DFT results

With LDA, we obtain for In2NAs (P3m1) (biaxial ε∥ = +1.5%, (10-10) plane) a density of states within about 0.2 eV of the Fermi energy of 0.200 states/eV per atom, an average vF of 3.510 10⁵ m/s, an energy relative to the unstrained structure of 3.980 meV per atom and an average in-plane stress (tensile positive) of 1.935 GPa.
Calculations on Zr2SiN (R-3m) (with the lattice vectors of Zr2AlN) with MS0 yield a density of states within about 0.2 eV of the Fermi energy of 0.435 states/eV per atom and an average vF of 6.054 10⁵ m/s.
With vdW-DF3-opt1, we obtain for Nb7Ti (P4/mmm) a density of states within about 0.2 eV of the Fermi energy of 1.684 states/eV per atom.
Calculations on CoSi (R-3m) with GGA-PBEsol yield a density of states within about 0.2 eV of the Fermi energy of 0.736 states/eV per atom, an average vF of 3.533 10⁵ m/s, a free-carrier plasma energy averaged over all directions of 5.397 eV, a basal-plane Drude plasma energy ħω_p of 6.107 eV, a ħω_p,c of 3.577 eV and a product of resistivity and electron mean free path, averaged over directions of 7.673 10⁻¹⁶ Ω m².
With GGA-PBEsol, we obtain for SnCo2Mn (Fm-3m) (biaxial ε∥ = -3%, (001) plane) a density of states within about 0.2 eV of the Fermi energy of 0.349 states/eV per atom, an average vF of 5.001 10⁵ m/s, a spin polarisation in the vicinity of the Fermi level of 70.82 %, a maximum atom-resolved spin moment of 3.111 Bohr magnetons, an energy relative to the unstrained structure of 16.38 meV per atom and an average in-plane stress (tensile positive) of -6.954 GPa. In the lab, unstrained SnCo2Mn (L2_1, Fm-3m) shows an ordered moment of 4 μB (for Mn).
With GGA-PBEsol, we obtain for Zr2Si (I4/mcm) (on the lattice of Zr2Ge) a density of states within about 0.2 eV of the Fermi energy of 0.550 states/eV per atom.
With HSE, we obtain for RhOsFeGe (F-43m) a density of states within about 0.2 eV of the Fermi energy of 0.356 states/eV per atom, a spin polarisation in the vicinity of the Fermi level of -19.51 %, a Voigt–Reuss–Hill shear modulus of 84.58 GPa, an isotropic Young's modulus in the Voigt–Reuss–Hill (VRH) scheme of 227.5 GPa, a c11 of 318.3 GPa and a c12 of 208.2 GPa.
With GGA-PBEsol, we obtain for TiP-type ZrAs (shear strain of +3.6% between the [11-20] and [0001] directions) a density of states within about 0.2 eV of the Fermi energy of 0.302 states/eV per atom, an energy relative to the unstrained structure of 9.737 meV per atom and a shear stress of 4.353 GPa.
Calculations on Ba3MgO (Pm-3m) with HISS yield a density of states within about 0.2 eV of the Fermi energy of 0.763 states/eV per atom.
With GGA-PBEsol, we obtain for Ag3BiS2Te2 (C2) a density of states within about 0.2 eV of the Fermi energy of 0.622 states/eV per atom.
With MS0, we obtain for Ti2TaC3 (P-3m1) a density of states within about 0.2 eV of the Fermi energy of 0.236 states/eV per atom.
Calculations on AlTi (Fd-3m) with MS2 yield a density of states within about 0.2 eV of the Fermi energy of 0.897 states/eV per atom, an average vF of 3.287 10⁵ m/s, a spin polarisation in the vicinity of the Fermi level of -24.64 % and a maximum atom-resolved spin moment of 0.860 Bohr magnetons.